First-principles data

crystal & symmetry & theory & result \\
\hline
Ac2MnSbS6 & P21/c & r2SCAN & states at the Fermi level per eV per atom of its element (Mn 3d) 0.15; states at the Fermi level per eV per atom of its element (Ac 6d) 0.021; states at the Fermi level per eV per atom of its element (Ac 5f) 0.013; states at the Fermi level per eV per atom of its element (Sb 5s) 0.17; states at the Fermi level per eV per atom of its element (Sb 5p) 0.012; states at the Fermi level per eV per atom of its element (S 3p) 0.13 \\
Ag9InAl2 & P4/mmm & r2SCAN & mean Bader basin volume (Ag) 18.2 Å³; mean Bader basin volume (In) 18.2 Å³; mean Bader basin volume (Al) 12.0 Å³ \\